r2SCAN ΔSCF on r2SCAN+rVV10 geometries gives an O atom (in C3H9O4Si; bonded to 2 O) of the adsorbed product of the step O-SiHMe(OEt)* + O3 → O-SiMe(OEt)(OOOH)* (earlier: SiHMe(OEt)2 binds at O-H and loses OEt as EtOH) on α-cristobalite SiO2(101) with 4.9 single silanols per nm² (coverage 0.61 per nm²) (remark: its lab check passed, but had no case like this; the product may have lower forms) an O 1s initial-state shift vs. the substrate line of 3.41 eV.